Calculated properties

Task: estimate the r²SCAN result for AgPAsN (space group P1).
Answer: formation energy per atom 0.08 eV/atom

Q: What does LDA give for TiO (space group P-62m)?
A: The calculated bandgap is 0.00 eV.

Task: estimate the SevenNet-0 (machine-learned potential) result for LaPd$_{2}$Al$_{2}$ (space group P4/nmm, tetragonal).
Answer: V/N 20.0 Å^3/atom

Q: What does optB88-vdW give for CsAuBr₂ (space group P4/nmm)?
A: The directionally averaged hole effective mass (harmonic mean) is 1.290 m_e.